compound & space group & system & functional & result \\
\hline
C$_{2}$H$_{8}$ClNOGe & P$\bar{1}$ & under 4.5 GPa & HSE06+D3 & calculated band gap 5.44 eV \\
WRu$_{3}$CoSi$_{5}$ & P4mm & -2.4% isotropic strain within the (001) plane & PBEsol & near-Fermi-level density of states (DOS, window half-width ≈ 0.2 eV) 0.470 states/eV per atom; strain energy per atom 20.89 meV per atom; avg. in-plane stress (+ = tension) -11.72 GPa \\
Ti7Mn2 & C2/m & -0.8% biaxial strain in the (001) plane & SevenNet-l3i5 (machine-learned potential) & volume per atom 15.1 A^3/atom \\
Rb$_{2}$LiAuH$_{6}$ & I4/mmm & +1% uniaxial strain parallel to [100] & RS-DDH & calculated lowest direct band-gap energy E$_{dir}$ 4.704 eV \\